Simulation summary

Compound, Symmetry, System, Functional, Remark, Result, expt.
amorphous indium gallium zinc oxide with an atomic ratio of In:Ga:Zn = 3:2:1, -, "O atom (bonded to 2 In and 1 Ga at 1.88 to 2.28 Å), defect-free, quenched sample 5", HSE06 on r²SCAN geometries, such values missed their lab check; a learned potential made the glass, ¹⁷O C_Q 5.64 MHz, -
bixbyite In2O3, Ia-3, "Sn on In's site next to a vacancy of O, on the In site with 6 O neighbours at a mean 2.19 Å, net spin 0 μB at charge +3 and 1 μB at charge +2", r2SCAN meta-GGA, one charge is never the lowest (negative U); the pair isn't bound at some charges; the host also self-traps holes; such energies were too low in their lab check, vertical emission energy for radiative capture of a hole by the defect in charge state +2 0.88 eV, -
V_Si near the interface of HfO₂-capped SiO₂ on Si(110), -, "2.7 Å into the Si from interface 4, the lower (110) face of Si against SiO2, at a site bonded to 4 Si", r2SCAN meta-GGA, one site in one model; a nearby site is lower; a lower state of another sort isn't counted; the same calculation in HSE06 missed its lab check, effective Hubbard correlation energy U of the defect at charge -1 0.41 eV, -
tetragonal W₅Si₃, "I4/mcm, tetragonal", "W5Si3-type structure, in shear on (110) along [1-11], other stresses relaxed", DFT (PBEsol), -, shear stress (true) at 21% applied shear strain 18.6 GPa; shear stress (true) at 21.9% applied shear strain 18.6 GPa, -
adsorbed H on I-precovered (5.7 nm⁻²) Ni-terminated δ-Ni₂Si(100) (cell axes ordered b < a < c), -, 1.05 nm² cell, optB88-vdW//rev-vdW-DF2, the same calculation in rev-vdW-DF2 missed its lab check on clean surfaces, H₂(g)-referenced formation energy -0.12 eV; weakening of adsorption relative to the clean surface (positive if weaker) 0.10 eV, -
CdTe, -, indium-on-cadmium substitution (InCd), HSE06 + a hydrogenic model with r²SCAN's band mass, "spin-orbit coupling matters here, and is left out; this method missed its lab check", (0/+) CTL above the VBM 1.56 eV; (0/+) CTL below the CBM 0.01 eV, "CdTe (F-43m): defect level below the conduction band = 14 meV (for In, shallow donor), defect level below the conduction band = 14 meV (for In, donor, Cd site)"
amorphous In-Ga-Zn oxide (In:Ga:Zn = 1:3:2), -, "Zn atom (bonded to 4 O; 3.55 Å from the defect) at interstitial H (charge -1; as a hydroxyl; nearest metals Ga at 2.4 Å, Zn at 2.5 Å, In at 2.6 Å, Zn at 2.8 Å and Zn at 2.8 Å)", r2SCAN meta-GGA, "not checked against measurements; a learned potential made the glass; metals trap two of the electrons, and in HSE06 such forms are almost never as stable as charge +1; without the cell's charged background, about 0.2 eV higher per unit of positive charge; with the core hole its sign may differ", initial-state chemical shift of the Zn 1s binding energy from its mean in the defect-free film -0.02 eV; defect-induced initial-state shift in the Zn 1s binding energy of the same atom -0.02 eV, -
"borosilicate glass B-O scission by HF₂⁻ (aqueous, cluster model B(OH)₂-OSi(OH)₃)", -, "4 further explicit waters, etchant at 1 mol/L, associative path", ωB97M-V/SMD//B3LYP-D4, this method missed its lab check, electronic part (gas phase) of the Gibbs activation barrier at 25 °C -80.1 kJ/mol; continuum solvation correction ΔΔG_solv to the free-energy barrier at 25 °C 42.3 kJ/mol; zero-point vibrational energy (ZPVE) contribution to the Gibbs energy of activation at 25 °C 14.7 kJ/mol; thermal enthalpy term in the activation free energy at 25 °C -5.8 kJ/mol; entropic barrier −TΔS‡ at 25 °C 66.4 kJ/mol, -
"aqueous-phase rupture of the Si–N linkage in Si(CH₃)(NH₂)₂-NHSiH₃, a cluster mimicking SiCN, by HF₂⁻ in the presence of NH₄⁺", -, "3 further explicit waters, etchant at 1 mol/L, its parts already together, associative path", ωB97M-V/SMD//B3LYP-D4, "this method missed its lab check; probably overstates the barrier, as another protonated group would leave first; another path, with a much lower barrier, may be taken instead; ωB97M-V's Si-N barriers are far below those from measured etch rates", ΔG‡ at 25 °C (maximum rise in G from the reactants or any prior minimum) 39.2 kJ/mol; common logarithm of the transition-state theory (TST) rate per bond per second with 1 molar pre-associated etchant at 25 °C 5.9, -
Sb at the coincidence interface of Mo(110) with Ru(0001), -, "one solute atom per 1.05 nm², matched at 15:16 surface cells, rotated by 24.7°, Ru strained by 3% and 0.9%", r2SCAN meta-GGA, "not checked against measurements; an idealized interface, with no sites tried inside the Ru", "segregation energy at the most stable site, relative to a substitutional site in bulk Mo (negative = favorable segregation) -0.57 eV", -
N on O's site near the interface of amorphous HfO2 on amorphous InGaZn4O7, -, "5.5 Å into the amorphous HfO2 from interface 2, at a site bonded to 4 Hf", HSE06 hybrid DFT, one site in one model; shallow levels aren't counted; includes a wider rearrangement of the stack; a more oxidized form may be more stable, "q(EF = E_VBM), a-InGaZn₄O₇ 5 e; defect charge state with the Fermi level at the conduction band edge of amorphous InGaZn₄O₇ -1 e", -
gas-phase ligand exchange Ga(CH3)3 + Si(CH3)3(N(CH3)2) → Ga(N(CH3)2)(CH3)2 + Si(CH3)4, -, -, ωB97X-D3(BJ), -, distance between the Ga and C atoms of the reacting bond in the first reactant 1.97 Å; Mayer bond order in reactant 1 of the Ga–C bond involved in the reaction 1.03; Hirshfeld charge q_Ga in reactant 1 0.52 e; r(Si-N) for the reacting bond of reactant 2 1.74 Å; BO_Mayer(Si–N) of the reacting bond in reactant 2 1.07; Hirshfeld charge on Si in the second reactant 0.41 e, -